r2SCAN ΔSCF on r2SCAN+rVV10 geometries gives a Co atom (in CHCoO2; bonded to 2 O and C, and to 2 O of the surface) of the adsorbed product of the step O-Co(C5H5)* + HCOOH → O-Co(O2CH)* + CpH (earlier: CoCp2 binds at O-H and loses Cp as CpH) on silanol-terminated SiO2 (α-cristobalite, (101) face) with 4.9 single ≡Si–OH sites per nm² (areal coverage of 0.61 per square nanometer) (remark: not checked against measurements; the product may have lower forms; about the mean of a spin-split line; functionals disagree widely; less sure for a transition metal in a compound) an initial-state part of the Co 2p3/2 shift (relative to Co bonded to 7 C in gaseous CoCp(CO)2) of 0.24 eV.